Computed values

HSE06 gives substitutional magnesium on the bismuth site in Aurivillius-phase strontium bismuth tantalate (space group Cmc2₁) a r_min(Mg–O), charge state q = +1 of 1.99 Å, a magnesium displacement from the lattice site in the +1 charge state of 0.46 Å, a r_min(Mg–O), charge state q = -1 of 1.98 Å and a magnesium displacement from the lattice site in the -1 charge state of 0.42 Å.
r2SCAN+rVV10 gives a single Re adatom on α-cristobalite SiO2(101) with 4.9 single silanols per nm² (not reacted with the substrate) (remark: this method missed its lab check; rests on an intact structure that is metastable against reacting with the surface) an adsorption energy relative to the isolated gas-phase atom (positive = exothermic) of 0.43 eV.
HSE06 ΔSCF on r2SCAN+rVV10 geometries gives an O atom (in OH; bonded to H, and to S of the surface; accepting an H bond from S, donating an H bond to S) of reacted atomic O (turned into OH (with H from the slab, on S)) on zinc-blende ZnS(110) with one H₂S per top-layer Zn, one third dissociated to SH + H (adsorbate coverage of 0.82 per nm²) (remark: not checked against measurements; the surface is metastable, as it has a lower form; other products may be lower; less sure, as electrons probably drifted into a level that the hole pulls down) an O 1s binding energy shift relative to O bonded to 2 H in gas-phase H₂O of -2.19 eV.
LAK on r2SCAN geometries predicts that a Ga atom (bonded to 4 O; 3.82 Å from the defect) at an O vacancy holding one H (charge +1; as H on metal; the missing O was bonded to 3 Ga; nearest metals Ga at 1.7 Å, Ga at 2.1 Å, Ga at 2.2 Å, Ga at 3.4 Å and Ga at 3.6 Å) in a-In-Ga-O (cation ratio In:Ga = 1:5) (remark: such values missed their lab check; a learned potential made the glass; the structure isn't a minimum in HSE06) has a ⁷¹Ga quadrupolar coupling constant C_Q of 25.1 MHz.
HSE06 on r2SCAN+rVV10 geometries predicts that a freestanding (011)-oriented ZrO₂ thin film 8 cation layers thick, cut from the ferroelectric orthorhombic Pca2_1 phase (polar direction c, 38 Å² surface cell with 2 F⁻ attached to the positive face and 2 O exchanged for F on the negative face) (remark: not checked against measurements; the bare film is only metastable; it may have no barrier to the lower form; only metastable) has an ionization energy shift with respect to the bare film (referenced to the bulk band edge, average of both faces) of -0.11 eV.
r2SCAN gives substitutional magnesium on the silicon site next to substitutional titanium on the silicon site in 4H-silicon carbide (minimum-energy configuration at every charge state) (remark: the spin is unsure; not checked against measurements) a (-/0) level relative to the valence band maximum of 0.39 eV, a pressure coefficient of the energy separation from the VBM up to the (0/-1) level of 1 meV/GPa and a pressure coefficient of the depth of the (0/-1) charge transition level below the conduction band edge of 2 meV/GPa.
HSE06 at r2SCAN's lattice gives substitutional titanium on the hafnium site next to interstitial oxygen in o-hafnium oxide (space group Pca2₁) (charge +2, at a 3-fold site of O, C1 symmetry, local vibrational mode: the 2nd highest of 2, mainly a stretch of O-O) (remark: its lab check passed, but had no case like this) a harmonic vibrational wavenumber of 987 cm-1.
r2SCAN+rVV10 predicts that SrTiO₃(001) (tetragonal, TiO₂-terminated), starting from the bare surface, with 2.5 O per square nanometre exchanged for 2 F apiece (1.21 nm² surface cell) (remark: from a provisional projection) has an initial mean ICOHP of intact Ti–O backbonds, surface Ti later bonded to 1 added F of -4.63 eV and an average Ti-O back-bond ICOHP after surface modification (unbroken bonds, surface Ti with 1 added F) of -5.53 eV.